DFT results

OH on Rh(100), A = 1.16 nm²
functional: optB88-vdW//rev-vdW-DF2
ΔE<sub>f</sub> per adsorbate at 0.9 nm^-2 vs. H<sub>2</sub>O(g) and H<sub>2</sub>(g), mean: -0.36 eV
ΔE<sub>f</sub> per adsorbate at 3.4 nm^-2 vs. H<sub>2</sub>O(g) and H<sub>2</sub>(g), mean: -0.59 eV
ΔE<sub>f</sub> per adsorbate at 6.9 nm^-2 vs. H<sub>2</sub>O(g) and H<sub>2</sub>(g), mean: -0.58 eV
ΔE<sub>f</sub> per adsorbate at 10.3 nm^-2 vs. H<sub>2</sub>O(g) and H<sub>2</sub>(g), mean: -0.36 eV
ΔE<sub>f</sub> per adsorbate at 12.0 nm^-2 vs. H<sub>2</sub>O(g) and H<sub>2</sub>(g), mean: -0.28 eV
ΔE<sub>f</sub> per adsorbate at 13.8 nm^-2 vs. H<sub>2</sub>O(g) and H<sub>2</sub>(g), mean: -0.22 eV

overlayer of NH<sub>2</sub> on Al-terminated NiAl(100), A = 1.0 nm²
functional: rev-vdW-DF2
remark: not checked against measurements; the surface itself rearranges; at best metastable in rev-vdW-DF2
ΔE<sub>f</sub> per adsorbate at 13.1 nm^-2 vs. NH<sub>3</sub>(g) and H<sub>2</sub>(g), mean: -0.88 eV

an adlayer of OH on Al-terminated D023-ZrAl3(110), 1.47 nm² cell
functional: rev-vdW-DF2
remark: not checked against measurements; lies above a mixture of thinner and denser layers in rev-vdW-DF2
ΔE<sub>f</sub> per adsorbate at 4.1 nm^-2 vs. H<sub>2</sub>O(g) and H<sub>2</sub>(g), mean: -1.52 eV

NH<sub>2</sub> adsorbed on Si/Ti-terminated Ti<sub>5</sub>Si<sub>3</sub>(0001), A = 1.44 nm²
functional: optB88-vdW//rev-vdW-DF2
remark: not checked against measurements
ΔE<sub>f</sub> per adsorbate at 11.1 nm^-2 vs. NH<sub>3</sub>(g) and H<sub>2</sub>(g), mean: -0.52 eV

an adlayer of atomic I on Al/Ru-terminated RuAl(110), 1.01 nm² cell
functional: optB88-vdW//rev-vdW-DF2
remark: not checked against measurements
average formation energy per adsorbate with respect to I2 gas, 1.0 adsorbates/nm²: -2.10 eV
average formation energy per adsorbate with respect to I2 gas, 2.0 adsorbates/nm²: -2.18 eV
average formation energy per adsorbate with respect to I2 gas, 3.0 adsorbates/nm²: -2.15 eV
average formation energy per adsorbate with respect to I2 gas, 3.9 adsorbates/nm²: -2.15 eV
average formation energy per adsorbate with respect to I2 gas, 4.9 adsorbates/nm²: -2.03 eV
average formation energy per adsorbate with respect to I2 gas, 5.9 adsorbates/nm²: -1.94 eV

an adlayer of CH3O on Al-terminated Ni2Al3(10-11), 1.21 nm² cell
functional: optB88-vdW//rev-vdW-DF2
remark: not checked against measurements; the surface itself rearranges; may be far too high, as forms that rebuild the surface were set aside
E<sub>f</sub>/adsorbate (mean) at 11.6 per nm², gas references CH<sub>4</sub>, H<sub>2</sub>O and H<sub>2</sub>: -0.20 eV

adlayer of Cp on Al/Cu-terminated θ-CuAl2(101), A = 1.88 nm²
functional: rev-vdW-DF2
remark: not checked against measurements; lies above a mixture of thinner and denser layers in rev-vdW-DF2
ΔE<sub>f</sub> per adsorbate at 2.7 nm^-2 vs. CH<sub>4</sub>(g) and H<sub>2</sub>(g), mean: 5.39 eV

B-covered Ir(100) surface (atomic B adlayer), A = 1.19 nm²
functional: optB88-vdW//rev-vdW-DF2
remark: lies above a mixture of thinner and denser layers in rev-vdW-DF2
ΔE<sub>f</sub> per adsorbate at 10.1 nm^-2 vs. BH<sub>3</sub>(g) and H<sub>2</sub>(g), mean: -1.77 eV

adlayer of OH on Al/Cu-terminated η2-CuAl(001) (axes b < c < a), A = 1.23 nm²
functional: r²SCAN+rVV10//rev-vdW-DF2
remark: not checked against measurements
ΔE<sub>f</sub> per adsorbate at 0.8 nm^-2 vs. H<sub>2</sub>O(g) and H<sub>2</sub>(g), mean: -1.43 eV